{"formula": "orthorhombic germanium(II) selenide", "xc": "rVV10", "direction-averaged hole mass mh (harmonic mean) [m₀]": 0.423}
{"formula": "WTeSe", "sg": "#12", "case": "freestanding sheet, 2 ML", "xc": "PBE+D3(BJ)", "remark": "doubtful", "direction-averaged hole mass mh (harmonic mean) [m₀]": 0.459}